First-principles data

N occupying the oxygen site in a-InGaZnO4, O site originally coordinated by Ga (1.82 Å) and two In (2.10 and 2.11 Å); HSE06 (relaxed in HSE06) (remark: a learned potential made the glass; not checked against measurements, and a related check on crystals missed; one site in one model); effective correlation energy U_eff: 1.20 eV
interstitial carbon near the 4H-SiC(11-20)/SiO2 interface, in a-SiO2, 0.9 Å from interface 1, bonded to 1 C + 2 Si for q = +2 and 1 C + 2 Si for q = -2; HISS (remark: one site in one model; includes a wider rearrangement of the stack; its depth differs with its charge; the same calculation in HSE06 missed its lab check); effective correlation energy U for defect charge q = +1: 1.11 eV